Calculated properties

formula & space group & case & theory & result \\
\hline
intermetallic CrCo2 & Pnma, orthorhombic & - & DFT (PBEsol) & calculated density 9.198 g/cm^3; mean NN distance 2.399 Å; unit-cell edge length a 4.248 Å; unit-cell edge length b 3.903 Å; c 7.398 Å; Co-site bond length averaged over the 12 nearest neighbours 2.435 Å \\
As2 La2 O2 Ti1 Zn1 & P-4m2, tetragonal & ε_[100] = +0.75%, uniaxial & DFT (r2SCAN) & c 9.214 Å; calculated density 6.155 g/cm^3; mean NN distance 2.467 Å; min. As–1NN distance 2.559 Å; maximum distance from As to its first-shell neighbors 2.569 Å; average strain perpendicular to the loading direction -0.214 % \\